Relaxed structures from a DFT study of an ordered monolayer of the sulfonic acid C4H10O3S (R-SO3H → RSO3* + H*, R = butyl, H* on a surface anion) on bare monoclinic ZrO2(001)

They can include metastable forms, forms that only their symmetry keeps from distorting, and reference structures, such as a clean host or a free molecule. Many lattices were held, and may come from another functional. Learned potentials proposed many of the starting structures, and made any amorphous part.

A slab (4 C, 10 H, 19 O, 1 S and 8 Zr atoms), relaxed in rev-vdW-DF2 with the first 6 atoms held:
42
Lattice="5.1277 0 0 0 5.2321 0 0 0 36" pbc="T T F"
O 4.068 3.734 1
O 1.314 1.067 1.239
Zr 2.827 5.001 1.897
Zr 0.121 2.426 2.085
O 1.55 3.726 2.686
O 3.697 1.302 2.989
O 3.972 3.987 3.6
O 0.924 1.587 4.001
Zr 2.514 2.826 4.504
Zr 4.816 0.214 4.839
O 1.265 4.189 5.338
O 3.252 1.307 5.772
O 3.654 3.88 6.215
O 0.486 0.973 6.728
Zr 2.118 4.982 7.175
Zr 4.394 2.396 7.516
O 0.903 3.567 7.992
O 2.828 1.316 8.432
O 3.254 3.978 8.9
O 0.013 1.641 9.42
Zr 1.72 2.703 9.849
Zr 3.931 0.221 10.224
O 0.597 4.314 10.7
O 2.27 1.053 10.919
H 1.237 5.035 11.018
O 3.156 3.566 11.526
O 4.59 1.61 12.092
S 3.86 2.778 12.662
H 1.843 1.641 13.006
O 4.693 3.656 13.449
C 2.528 2.173 13.681
H 2.019 3.077 14.055
H 3.682 0.473 14.358
H 1.238 0.061 14.784
C 3.038 1.258 14.792
C 1.861 0.6 15.52
H 3.659 1.83 15.505
H 1.211 1.381 15.957
H 2.998 4.1 16.196
C 2.328 4.871 16.613
H 1.477 4.36 17.09
H 2.888 0.17 17.4

A slab (4 C, 10 H, 19 O, 1 S and 8 Zr atoms), relaxed in rev-vdW-DF2 with the first 6 atoms held:
42
Lattice="5.1277 0 0 0 5.2321 0 0 0 36" pbc="T T F"
O 4.068 3.734 1
O 1.314 1.067 1.239
Zr 2.827 5.001 1.897
Zr 0.121 2.426 2.085
O 1.55 3.726 2.686
O 3.697 1.302 2.989
O 3.978 3.989 3.594
O 0.908 1.611 4.023
Zr 2.519 2.833 4.501
Zr 4.814 0.209 4.844
O 1.301 4.234 5.294
O 3.242 1.317 5.794
O 3.673 3.884 6.209
O 0.453 0.905 6.765
Zr 2.122 4.977 7.174
Zr 4.369 2.376 7.512
O 0.988 3.462 7.876
O 2.87 1.217 8.498
O 3.333 3.881 8.91
O 0.061 1.718 9.398
Zr 1.646 2.834 9.875
Zr 4.135 0.142 10.081
O 0.841 4.58 10.329
O 2.86 1.503 11.109
O 3.766 4.153 11.878
O 0.559 2.54 12.018
H 2.836 1.608 12.085
S 4.682 3.331 12.773
H 1.067 5.075 12.987
O 3.884 2.484 13.65
C 0.417 4.569 13.723
H 4.769 0.051 14.048
H 1.927 3.244 14.522
H 2.593 0.417 14.941
C 1.203 3.987 14.891
H 0.513 3.465 15.577
C 1.947 5.093 15.646
H 1.219 0.598 16.033
H 3.52 3.801 16.418
C 2.787 4.534 16.793
H 3.337 0.099 17.317
H 2.153 4.019 17.534

A slab (4 C, 10 H, 19 O, 1 S and 8 Zr atoms), relaxed in rev-vdW-DF2 with the first 6 atoms held:
42
Lattice="5.1277 0 0 0 5.2321 0 0 0 36" pbc="T T F"
O 4.068 3.734 1
O 1.314 1.067 1.239
Zr 2.827 5.001 1.897
Zr 0.121 2.426 2.085
O 1.55 3.726 2.686
O 3.697 1.302 2.989
O 3.972 3.988 3.599
O 0.922 1.589 4.003
Zr 2.514 2.827 4.504
Zr 4.815 0.214 4.839
O 1.266 4.193 5.335
O 3.25 1.307 5.774
O 3.655 3.881 6.212
O 0.484 0.971 6.73
Zr 2.118 4.982 7.173
Zr 4.393 2.397 7.515
O 0.907 3.562 7.982
O 2.826 1.315 8.435
O 3.254 3.981 8.895
O 0.01 1.649 9.422
Zr 1.72 2.707 9.845
Zr 3.926 0.228 10.22
O 0.604 4.327 10.682
O 2.273 1.067 10.93
H 1.238 5.046 11.016
O 3.166 3.574 11.515
O 4.59 1.605 12.091
S 3.881 2.792 12.648
H 1.746 1.895 13.031
O 4.745 3.674 13.396
C 2.547 2.226 13.705
H 3.359 0.259 14.029
H 2.217 3.136 14.234
C 2.977 1.095 14.637
H 2.055 0.732 15.129
H 4.918 1.864 15.215
C 4.013 1.462 15.702
H 4.808 4.682 15.934
H 3.619 2.277 16.336
C 4.388 0.254 16.56
H 3.505 5.077 17.08
H 0.005 0.518 17.327

A slab (8 C, 20 H, 54 O, 2 S and 24 Zr atoms), relaxed in rev-vdW-DF2 with the first 18 atoms held:
108
Lattice="-10.2553 5.2321 0 -5.1277 -5.2321 0 0 0 36" pbc="T T F"
O -11.315 -1.499 1
O -6.187 -1.498 1
O -11.315 3.734 1
O -14.069 1.067 1.239
O -8.942 1.067 1.239
O -3.814 1.067 1.239
Zr -12.556 -0.231 1.897
Zr -7.429 -0.231 1.897
Zr -2.301 -0.231 1.897
Zr -5.007 -2.806 2.085
Zr -10.134 2.426 2.085
Zr -5.007 2.426 2.085
O -8.705 -1.506 2.686
O -3.577 -1.506 2.686
O -8.705 3.726 2.686
O -6.558 -3.93 2.989
O -11.686 1.302 2.989
O -6.558 1.302 2.989
O -11.426 -1.246 3.632
O -6.292 -1.246 3.584
O -11.409 3.974 3.595
O -4.172 -3.682 3.963
O -9.314 1.553 3.983
O -4.191 1.574 3.965
Zr -7.749 -2.407 4.495
Zr -2.617 -2.408 4.503
Zr -7.753 2.813 4.533
Zr -5.414 -5.028 4.82
Zr -5.456 0.234 4.816
Zr -10.564 0.217 4.853
O -3.892 -1.049 5.332
O -9.051 -1.109 5.418
O -9.038 4.105 5.429
O -6.966 -3.932 5.726
O -12.108 1.305 5.765
O -7.006 1.299 5.766
O -1.496 -1.355 6.201
O -6.622 -1.343 6.157
O -11.75 -1.346 6.286
O -4.562 -4.183 6.63
O -4.598 1.086 6.645
O -9.703 1.065 6.706
Zr -3.02 -0.213 7.13
Zr -8.136 -0.261 7.181
Zr -13.282 -0.234 7.216
Zr -5.836 -2.82 7.455
Zr -10.983 2.414 7.516
Zr -5.801 2.424 7.584
O -4.294 -1.528 8.002
O -9.414 -1.513 8.234
O -9.599 3.882 8.222
O -7.429 -3.874 8.325
O -12.496 1.315 8.394
O -7.374 1.28 8.432
O -6.933 -1.338 8.752
O -1.917 -1.272 8.849
O -12.186 -1.25 8.98
O -5.004 -3.658 9.29
O -4.93 1.509 9.341
O -10.145 1.553 9.409
Zr -8.359 -2.686 9.791
Zr -3.542 -2.268 9.888
Zr -8.457 2.651 9.918
Zr -0.585 -0.179 9.997
Zr -6.27 0.116 10.136
Zr -11.621 0.432 10.232
O -4.732 -1.009 10.821
O -7.168 -4.119 10.946
O -13.166 1.328 10.918
O -9.369 4.127 10.895
O -7.76 -1.147 11.093
O -7.364 1.522 11.095
O -1.814 -1.515 11.493
O -11.024 -1.117 11.564
H -2.443 0.84 11.794
O -4.458 2.193 11.889
H -8.124 -0.938 11.988
O -10.795 1.687 12.112
S -10.245 -1.905 12.593
S -11.463 2.901 12.658
H -13.372 1.591 13.045
H -3.719 -1.084 13.077
H -6.94 1.982 13.15
O -9.316 -1.058 13.327
O -10.632 3.732 13.493
H -5.335 -2.893 13.629
H -12.92 -0.97 13.587
C -12.872 2.373 13.634
C -6.323 2.685 13.73
H -6.033 -0.475 13.751
C -3.565 -1.708 13.974
C -4.937 -2.228 14.418
C -12.274 -1.423 14.359
H -12.413 1.917 14.527
H -5.722 2.138 14.476
C -5.921 -1.086 14.663
H -11.598 -0.637 14.741
H -3.12 -1.066 14.754
H -6.92 -1.454 14.938
H -8.713 2.52 15.099
H -4.834 -2.848 15.327
H -14.605 -0.342 15.448
H -5.568 -0.422 15.471
C -8.019 3.279 15.5
H -7.379 2.77 16.244
C -8.81 4.399 16.173
H -13.262 -0.072 16.598
H -9.433 4.011 16.993

A slab (8 C, 20 H, 54 O, 2 S and 24 Zr atoms), relaxed in rev-vdW-DF2 with the first 18 atoms held:
108
Lattice="-10.2553 5.2321 0 -5.1277 -5.2321 0 0 0 36" pbc="T T F"
O -11.315 -1.499 1
O -6.187 -1.498 1
O -11.315 3.734 1
O -14.069 1.067 1.239
O -8.942 1.067 1.239
O -3.814 1.067 1.239
Zr -12.556 -0.231 1.897
Zr -7.429 -0.231 1.897
Zr -2.301 -0.231 1.897
Zr -5.007 -2.806 2.085
Zr -10.134 2.426 2.085
Zr -5.007 2.426 2.085
O -8.705 -1.506 2.686
O -3.577 -1.506 2.686
O -8.705 3.726 2.686
O -6.558 -3.93 2.989
O -11.686 1.302 2.989
O -6.558 1.302 2.989
O -11.419 -1.244 3.613
O -6.288 -1.246 3.579
O -11.411 3.972 3.605
O -4.177 -3.681 3.98
O -9.317 1.553 3.989
O -4.188 1.572 3.953
Zr -7.749 -2.405 4.486
Zr -2.615 -2.413 4.515
Zr -7.737 2.8 4.513
Zr -5.416 -5.034 4.823
Zr -5.445 0.234 4.816
Zr -10.572 0.215 4.855
O -3.889 -1.056 5.335
O -9.038 -1.087 5.398
O -9.036 4.089 5.416
O -6.959 -3.932 5.707
O -12.134 1.284 5.785
O -7.007 1.292 5.777
O -6.615 -1.343 6.146
O -11.733 -1.363 6.225
O -1.502 -1.375 6.234
O -4.576 1.099 6.609
O -4.587 -4.231 6.675
O -9.736 1.053 6.736
Zr -3.003 -0.174 7.124
Zr -13.287 -0.308 7.182
Zr -8.141 -0.26 7.177
Zr -5.798 -2.778 7.434
Zr -11.032 2.372 7.572
Zr -5.826 2.419 7.584
O -4.272 -1.48 8.002
O -9.395 -1.532 8.203
O -9.623 3.822 8.226
O -7.351 -3.863 8.299
O -12.606 1.271 8.414
O -7.415 1.271 8.453
O -6.906 -1.326 8.737
O -12.151 -1.366 8.857
O -1.878 -1.269 8.934
O -4.871 1.466 9.259
O -4.973 -3.548 9.365
O -10.245 1.516 9.489
Zr -8.328 -2.667 9.758
Zr -3.537 -2.176 9.92
Zr -0.45 -0.118 9.936
Zr -8.502 2.586 9.966
Zr -6.208 0.132 10.122
Zr -11.86 0.359 10.184
O -13.941 -0.651 10.565
O -7.209 -4.166 10.84
O -4.644 -0.892 10.894
O -7.205 1.595 11.048
O -7.659 -1.155 11.092
O -12.801 1.785 11.107
O -9.629 -2.878 11.74
O -10.874 -0.782 11.677
H -2.414 0.769 11.71
O -11.244 4.179 11.804
H -7.972 -1.002 12.015
O -9.561 2.417 12.053
S -10.168 -1.778 12.58
S -10.416 3.377 12.804
H -13.642 -0.481 12.877
H -5.303 -4.111 12.99
H -7.187 2.666 12.95
O -9.155 -1.123 13.393
C -6.34 2.844 13.627
C -9.342 4.583 13.58
H -4.775 -1.777 13.732
H -5.837 0.747 13.736
H -13.247 1.678 13.835
O -11.238 2.775 13.818
C -4.893 -4.558 13.914
H -11.672 -1.524 14.282
C -6.043 1.582 14.427
C -3.862 -3.595 14.506
H -8.972 4.071 14.482
H -5.743 -4.715 14.602
H -8.165 1.215 14.623
C -4.413 -2.185 14.693
H -3.631 -1.507 15.069
H -5.152 1.713 15.064
C -7.281 1.268 15.283
H -5.25 -2.171 15.407
H -7.105 -0.894 15.386
H -13.753 1.243 15.472
H -7.454 2.111 15.978
C -7.167 -0.034 16.069
H -8.051 -0.182 16.707
H -6.276 -0.041 16.716

A slab (8 C, 20 H, 54 O, 2 S and 24 Zr atoms), relaxed in rev-vdW-DF2 with the first 18 atoms held:
108
Lattice="-10.2553 5.2321 0 -5.1277 -5.2321 0 0 0 36" pbc="T T F"
O -11.315 -1.499 1
O -6.187 -1.498 1
O -11.315 3.734 1
O -14.069 1.067 1.239
O -8.942 1.067 1.239
O -3.814 1.067 1.239
Zr -12.556 -0.231 1.897
Zr -7.429 -0.231 1.897
Zr -2.301 -0.231 1.897
Zr -5.007 -2.806 2.085
Zr -10.134 2.426 2.085
Zr -5.007 2.426 2.085
O -8.705 -1.506 2.686
O -3.577 -1.506 2.686
O -8.705 3.726 2.686
O -6.558 -3.93 2.989
O -11.686 1.302 2.989
O -6.558 1.302 2.989
O -6.287 -1.255 3.609
O -11.411 -1.246 3.601
O -11.414 3.988 3.606
O -4.197 -3.654 3.992
O -9.332 1.591 3.994
O -4.192 1.577 3.983
Zr -7.75 -2.404 4.516
Zr -2.615 -2.41 4.506
Zr -7.754 2.839 4.504
Zr -5.441 -5.01 4.84
Zr -10.569 0.222 4.834
Zr -5.441 0.22 4.822
O -8.988 -1.029 5.336
O -8.999 4.196 5.347
O -3.887 -1.07 5.352
O -6.998 -3.919 5.779
O -12.125 1.315 5.775
O -6.992 1.32 5.755
O -11.735 -1.33 6.211
O -1.484 -1.347 6.228
O -6.611 -1.342 6.256
O -4.622 -4.221 6.717
O -9.752 0.999 6.708
O -4.614 1.014 6.662
Zr -3.037 -0.258 7.161
Zr -13.27 -0.243 7.197
Zr -8.14 -0.224 7.188
Zr -5.864 -2.846 7.54
Zr -10.989 2.39 7.528
Zr -5.849 2.412 7.467
O -9.354 -1.636 7.969
O -9.347 3.57 8.007
O -4.306 -1.583 8.059
O -7.423 -3.958 8.444
O -7.383 1.346 8.402
O -12.508 1.279 8.451
O -12.102 -1.271 8.923
O -1.935 -1.275 8.894
O -7.019 -1.273 9.011
O -4.959 1.537 9.293
O -5.053 -3.668 9.395
O -10.179 1.611 9.405
Zr -8.544 -2.498 9.842
Zr -3.503 -2.422 9.94
Zr -8.481 2.667 9.854
Zr -1.206 0.207 10.146
Zr -6.107 0.211 10.219
Zr -11.467 0.268 10.223
O -9.629 4.351 10.642
O -9.588 -0.875 10.699
O -4.743 -1.132 10.837
H -8.923 -0.116 10.91
O -7.845 0.991 10.906
H -14.122 -0.161 10.96
O -13.09 1.133 10.971
O -7.472 -3.683 11.056
O -1.936 -1.534 11.545
O -7.066 3.595 11.53
O -5.5 1.717 11.972
O -10.693 1.769 12.033
S -6.284 2.813 12.618
S -11.406 2.93 12.637
H -8.305 1.664 12.958
H -13.365 1.734 13.085
O -10.612 -1.529 13.42
O -10.553 3.825 13.382
C -7.566 2.102 13.642
C -12.665 2.284 13.731
H -6.514 0.262 14.061
H -8.019 2.971 14.146
H -2.907 -2.061 14.154
H -11.36 0.659 14.292
C -7.035 1.059 14.62
H -8.93 0.027 14.703
H -13.729 0.014 14.8
C -12.044 1.369 14.786
H -6.295 1.51 15.304
C -8.198 0.451 15.412
C -13.115 0.569 15.534
H -11.441 1.963 15.495
H -7.242 -1.456 15.85
H -11.793 -1.089 16.033
H -8.722 1.254 15.963
H -13.807 1.256 16.053
C -7.742 -0.633 16.385
C -12.494 -0.404 16.538
H -8.598 -1.062 16.929
H -13.265 -1.009 17.041
H -7.035 -0.235 17.13
H -11.929 0.133 17.316
